{"compound": "Ca2PtAu", "space_group": "P4/mmm", "system": "substitutional palladium on the gold site (Pd(Au)), 1 out of 8", "method": "r2SCAN+SOC", "electronic DOS in a window of about ±0.4 eV centered on the Fermi energy [states/eV per atom]": 0.415}
{"compound": "Nb6VPd", "space_group": "I4/mmm", "system": "substitutional nickel on the palladium site (Ni(Pd)), 1 out of 4", "method": "GGA-PBEsol", "electronic DOS in a window of about ±0.4 eV centered on the Fermi energy [states/eV per atom]": 1.040}
{"compound": "RuIr2Si2", "space_group": "P-3m1", "method": "HISS", "electronic DOS in a window of about ±0.4 eV centered on the Fermi energy [states/eV per atom]": 0.292}
{"compound": "Y3Mn3S8", "space_group": "R-3m", "system": "neutral Mn vacancy (4-fold site), 28-atom cell", "method": "HSE", "remark": "not the ground state", "electronic DOS in a window of about ±0.4 eV centered on the Fermi energy [states/eV per atom]": 0.126, "near-EF spin polarization [%]": 95.11, "M_tot per cell [Bohr magnetons]": 21, "maximum local spin moment [Bohr magnetons]": 4.364}
{"compound": "Sc5Bi3S", "space_group": "P63/mcm", "system": "W substituting for Bi, 16.7% W", "method": "DFT-LDA", "electronic DOS in a window of about ±0.4 eV centered on the Fermi energy [states/eV per atom]": 0.678}
{"compound": "BiIn2Sb3Te9", "space_group": "P1", "system": "neutral antimony antisite on the indium site (Sb(In)) (site 1 of 2), 30-atom supercell", "method": "DFT-LDA", "electronic DOS in a window of about ±0.4 eV centered on the Fermi energy [states/eV per atom]": 0.295}
{"compound": "TiMo5PtAl", "space_group": "Pmm2", "system": "neutral platinum vacancy (V(Pt)), 32-atom supercell", "method": "HSE12", "remark": "doubtful: the average over energy may be far from the value at the Fermi level itself, and can even change the other way", "electronic DOS in a window of about ±0.4 eV centered on the Fermi energy [states/eV per atom]": 0.630}
{"compound": "La2Pt4Al3Si", "space_group": "P-4m2", "method": "SCAN+rVV10", "electronic DOS in a window of about ±0.4 eV centered on the Fermi energy [states/eV per atom]": 0.545}
{"compound": "Zr2Ta2WC5", "space_group": "Cm", "system": "neutral zirconium vacancy (V(Zr)) (site 2 of 2), 30-atom supercell", "method": "vdW-DF2", "electronic DOS in a window of about ±0.4 eV centered on the Fermi energy [states/eV per atom]": 0.260}
{"compound": "TaNi5", "space_group": "F-43m", "system": "Cu substituting for Ni (16-fold site), 1 in 20", "method": "vdW-DF-cx", "electronic DOS in a window of about ±0.4 eV centered on the Fermi energy [states/eV per atom]": 0.802}
{"compound": "TaSn3S6Se2", "space_group": "Pm", "method": "DFT-LDA", "electronic DOS in a window of about ±0.4 eV centered on the Fermi energy [states/eV per atom]": 0.187}
{"compound": "Ta2Ni9Al", "space_group": "P4/mmm", "system": "neutral tantalum vacancy (V(Ta)), 48-atom supercell", "method": "r²SCAN", "electronic DOS in a window of about ±0.4 eV centered on the Fermi energy [states/eV per atom]": 0.364}